We ran DFT-PBEsol on orthorhombic Co₃Ir₃Al₅Ge [Cmm2, orthorhombic] and found that its electronic density of states near the Fermi level (within about 0.4 eV) is 0.373 states/eV per atom, its spin polarization ratio near the Fermi energy is 12.76 % and its maximum spin magnetic moment on a single atom is 0.586 Bohr magnetons. We ran vdW-DF-cx on hexagonal Mo₃InO₉ [P6mm, hexagonal] (+1.2% strain applied along the [0001] axis) and found that its electronic density of states near the Fermi level (within about 0.4 eV) is 0.327 states/eV per atom, its spin polarization ratio near the Fermi energy is 8.07 % and its maximum spin magnetic moment on a single atom is 0.119 Bohr magnetons. When tetragonal Ag₁₂In₃Sn [P4/mmm, tetragonal] is calculated with HSEsol, the electronic density of states near the Fermi level (within about 0.4 eV) is 0.249 states/eV per atom. When monoclinic Sc₆Zn₆SnPb₂ [C2/m, monoclinic] (under 3 GPa pressure) is calculated with DFT (LDA), the electronic density of states near the Fermi level (within about 0.4 eV) is 0.739 states/eV per atom. We ran DFT-r2SCAN on monoclinic Ti₈MnWCo₂ [C2/m, monoclinic] (sheared by +3% between the [100] and [010] axes) and found that its electronic density of states near the Fermi level (within about 0.4 eV) is 1.202 states/eV per atom, its strain-induced change in total energy is 3.640 meV per atom and its shear stress component is 2.658 GPa. We ran v2-sregTM on rhombohedral InBi₂Te₄ [R-3m, rhombohedral] (ordering with R-3m symmetry, 40% of pairs unlike) and found that its electronic density of states near the Fermi level (within about 0.4 eV) is 0.325 states/eV per atom. When Ti2CrIr2CuGa2 [P-4m2] (P-4m2 order with 67% unlike pairs) is calculated with DFT-PBEsol, the electronic density of states near the Fermi level (within about 0.4 eV) is 0.519 states/eV per atom and the energy measured from that of the P-4m2 ordering with an unlike-pair fraction of 100% is 67.42 meV per atom. We ran DFT-HSE06 on tetragonal Cr₈N [P4₂/mnm, tetragonal] (in the V₈N lattice) and found that its electronic density of states near the Fermi level (within about 0.4 eV) is 0.590 states/eV per atom. When rhombohedral V₃Cr₄ [R-3, rhombohedral] (uniaxial ε_[0001] = +1%, ε_⊥ = 0) is calculated with SG4, the electronic density of states near the Fermi level (within about 0.4 eV) is 0.911 states/eV per atom. When L12 PtNi₃ [Pm-3m, cubic] (spins antiparallel between neighbouring (111) planes) is calculated with BLYP+SOC, the electronic density of states near the Fermi level (within about 0.4 eV) is 1.949 states/eV per atom and the maximum spin magnetic moment on a single atom is 0.002 Bohr magnetons. When rhombohedral Sr₂La₂CuW₂O₁₂ [R-3m, rhombohedral] is calculated with DFT-PBEsol, the electronic density of states near the Fermi level (within about 0.4 eV) is 0.150 states/eV per atom, the spin polarization ratio near the Fermi energy is -84.23 % and the maximum spin magnetic moment on a single atom is 0.615 Bohr magnetons. We ran DFT-r2SCAN on orthorhombic PbO₂ (lead dioxide) [Pnma, orthorhombic] (+3% strain applied along the [010] axis) (remark: doubtful: the average over energy may be far from the value at the Fermi level itself, and can even change the other way) and found that its electronic density of states near the Fermi level (within about 0.4 eV) is 0.525 states/eV per atom. We ran DFT-PBEsol on tetragonal MgZr₂ScRu₂ [P4mm, tetragonal] and found that its electronic density of states near the Fermi level (within about 0.4 eV) is 0.673 states/eV per atom and its total-energy difference E − E(ordered I4mm) is -13.17 meV per atom. When monoclinic NbW₂Mo₈ [C2/m, monoclinic] (-2.4% (010) biaxial strain, out-of-plane dimension fixed) is calculated with r²SCAN+SOC, the electronic density of states near the Fermi level (within about 0.4 eV) is 0.493 states/eV per atom. When monoclinic CoIrPt₄Al₈ [C2/m, monoclinic] is calculated with r²SCAN+rVV10, the electronic density of states near the Fermi level (within about 0.4 eV) is 0.173 states/eV per atom. When trigonal SbB₇P₆As₂ [P3m1, trigonal] is calculated with GFN1-xTB (tight binding), the electronic density of states near the Fermi level (within about 0.4 eV) is 0.087 states/eV per atom.